First-principles data

DFT-r2SCAN predicts that GaFe5Nb2B2 [P4/mbm] has a magnetisation of 0.17 T and a spin polarisation at Fermi level of -21 %.
r²SCAN+U gives MnRaF6 [R-3m] a volume of 14.6 Å³ per atom.